DFT results

PBEsol gives BeTe [Fm-3m] an E_form of 0.08 eV/atom.

vdW-DF predicts that tetragonal MgTiAgIn [P4mm] has an E_form of -0.05 eV/atom.

HSE06 predicts that Ca3Zn [Pm-3m] has an E_form of 0.03 eV/atom.

optB88-vdW predicts that tetragonal Al3B2As5 [I-4m2] (remark: doubtful: it includes the strain energy of another functional's geometry) has an E_form of -0.20 eV/atom.

r²SCAN-L predicts that hexagonal BaPdSb [P-6m2] has an E_form of -0.99 eV/atom.

HSE06 predicts that tetragonal Y4HfRu [P4/mmm] has an E_form of -0.14 eV/atom.

OFR2 gives Ti2MoNi [P4/mmm] an E_form of -0.27 eV/atom.

PET-MAD-S 1.6 (machine-learned potential) predicts that tetragonal YTiSb [P4/nmm] has an E_form of -0.90 eV/atom.

SCAN+rVV10 gives trigonal CsYTe2 [P-3m1] an E_form of -1.58 eV/atom.

PET-MAD-S 1.6+D3(BJ) (machine-learned potential) predicts that orthorhombic ordered Ba0.75Ca0.25Te [Cmmm] has an E_form of -2.09 eV/atom.

r²SCAN+rVV10 gives hexagonal ordered TiSe1.5Te0.5 [P-6m2] an E_form of -1.04 eV/atom.

rVV10 gives monoclinic BiSbSTe2 [Cm] an E_form of -0.24 eV/atom.